Within hybrid DFT (HSE06), a (110)-oriented surface of AgCuHfIn (F-43m) (9.2 Å film) is found to have a calculated bandgap energy of 0.00 eV.
Within HSEsol, a (100)-oriented surface of CaCo2Si2 (I4/mmm) (7.7 Å film) is found to have a calculated bandgap energy of 0.00 eV.
Within optB86b-vdW, a (100)-oriented surface of Ga2Ir2La (P4/nmm) (8.5 Å film) is found to have a calculated bandgap energy of 0.00 eV.
Within DFT-PBEsol, a thin (100)-oriented layer of Ge2LaPtRh (about 8 Å thick (on the ordered crystal's own axes), with Ir for the outermost Pt) is found to have a calculated bandgap energy of 0.00 eV.
The (11-20) surface of SrMg5P4 (P-3m1) (8.4 Å film) was studied in hybrid DFT (HSE06), where its calculated bandgap energy equals 2.00 eV.
Within r²SCAN+SOC, HfIrRuSc (Imm2) is found to have a calculated bandgap energy of 0.00 eV.
Within DFT (LDA), CuP4 (P21/c) is found to have a calculated bandgap energy of 0.00 eV.
Within DFT-PBEsol, a thin (100)-oriented layer of MnPt2Zr (about 8 Å thick, with Ti for the outermost Mn) (remark: doubtful) is found to have a calculated bandgap energy of 0.00 eV.
The (100) surface of LaAgOSe (P4/nmm) (8.2 Å film) was studied in DFT (LDA), where its calculated bandgap energy equals 0.90 eV.
A (110)-oriented surface of Au2CuTi (P4/mmm) (8.4 Å film) was studied in hybrid DFT (HSE06), where its calculated bandgap energy equals 0.00 eV.
AlB3PSb3 (Pm) was studied in HSEsol, where its calculated bandgap energy equals 0.00 eV.
Within HISS, Hf3S10Ti2 (C2/m) is found to have a calculated bandgap energy of 1.61 eV.
Within HSE03+SOC, a (110)-oriented surface of C2HfNTi2 (I4mm) (4.4 Å film) is found to have a calculated bandgap energy of 0.00 eV.
A (001)-oriented surface of Ca2O4Si (C2/c) (5.9 Å film) was studied in hybrid DFT (HSE06), where its calculated bandgap energy equals 5.34 eV.
The (110) surface of V5Mo3 (P4/mmm) (4.3 Å film) was studied in hybrid DFT (HSE06), where its calculated bandgap energy equals 0.00 eV.
MgS2TeZn2 (Imm2) was studied in hybrid DFT (HSE06), where its calculated bandgap energy equals 2.05 eV.